* free-standing wurtzite (P6_3mc) GaN(0001) slab with 3 cation layers, (2×2) surface cell of 35 Å², F⁻ added to the positive face and H⁺ to the negative face, 3 of each: r2SCAN+rVV10 (remark: not checked against measurements) mean M–(μ_3-N) bond distance on the face with negative bound charge 1.88 Å, mean Bader charge qB of nitrogen with 3 cation neighbours at the negatively polarised face -1.61 e, average M–(μ_3-NH) bond length at the P− surface 1.96 Å, mean q_Bader of NH bound to 3 cations (P− surface) -1.10 e
* free-standing (100) film of 3 cation layers cut from body-centred tetragonal (P42/mnm) AlN, hkl relative to a 5.3 Å × 5.3 Å × 3.1 Å cell, unpassivated: r2SCAN+rVV10 (remark: not checked against measurements) average surface M–N_3c bond length 1.79 Å, average q_Bader of surface N bound to 3 cations -2.35 e, average surface M–N_4c bond length 1.87 Å, average q_Bader of surface N bound to 4 cations -2.42 e